We ran r²SCAN on an I_Te center (site 1 of 6) in CdZn₂Te₃ (P3m1, #156) (1 out of 18) and found that its a is 4.453 Å, its c-axis lattice parameter is 21.85 Å, its mean dopant–neighbour distance over the 4 closest atoms is 2.931 Å and its relative change in mean atomic volume is 1.823 %.
We ran HSE on a Te_Ge center in alpha-germanium(II) selenide (1 out of 16) (remark: doubtful: it includes the strain energy of another functional's geometry) and found that its ΔE_sub is 1.37 eV.